First-principles data

Crystal  System  Theory  Remark  Result
the reaction CHC* → CH* + C* on Ir(111)  -  rev-vdW-DF2  not checked against measurements  energy of reaction with all species adsorbed separately -0.72 eV
surface reaction CH<sub>3</sub>CHC(C)O(ads) + O(ads) → CH<sub>2</sub>CHC(C)O(ads) + OH(ads) on Ru(10-15)  -  rev-vdW-DF2  not checked against measurements  energy of reaction with all species adsorbed separately 0.12 eV
bare W(110)  reaction hexyne → C6H9* + H* (by C-H scission; hexyne = 3-hexyne), 1.13 nm² cell  optB88-vdW//r2SCAN+rVV10  not checked against measurements  reaction energy from the separated reactants to the adsorbed products, with the surface annealed -4.35 eV
reaction Al(Cp)* → Al* + (Cp)* on Al/Ir-terminated IrAl(110)  -  r2SCAN+rVV10//rev-vdW-DF2  this method puts whole depositions too far uphill  energy of reaction with all species adsorbed separately 0.56 eV
Mo(110) bearing 0.9 terrace F per nm²  etch step *MoO2 + *F → MoO2F(g) (the Mo is an adatom, and takes F from the terrace), 1.12 nm² supercell  RPBE//r2SCAN+rVV10  not checked against measurements; the open-shell product is less sure  ΔE<sub>rxn</sub> including desorption of the products 3.42 eV; E<sub>des</sub> of the gaseous product 3.18 eV; E<sub>des</sub> of the product from its lowest-energy adsorbed state found 3.80 eV
the reaction Rh(C2H4)(Cp)* → Rh(Cp)* + C2H4* on Rh(111)  -  r2SCAN+rVV10//rev-vdW-DF2  this method puts whole depositions too far uphill; the slab's lower magnetic state isn't used  energy of reaction with all species adsorbed separately -0.01 eV
the reaction TiI3* → TiI2* + I* on N/Ti-terminated TiN(100)  -  rev-vdW-DF2  this method puts whole depositions too far uphill  energy of reaction with all species adsorbed separately 0.44 eV
a-HfO<sub>2</sub> slab with 6.7 surface OH per nm²  reaction C4H4N* + H2O → pyrrole + OH* at a full inhibitor layer of pyrrole (bound by pyrrole + OH* → C4H4N* + H2O; 3.3 per nm²), surface cell area 1.19 nm²  ωB97M-V//r2SCAN+rVV10  r2SCAN+rVV10 missed its lab check on layers' densities and losses; one patch of a glass that a learned potential made  final-state energy with products adsorbed, relative to reactants at infinite separation -1.17 eV; reaction energy between isolated reactants and isolated products -0.19 eV; by-product desorption energy 0.98 eV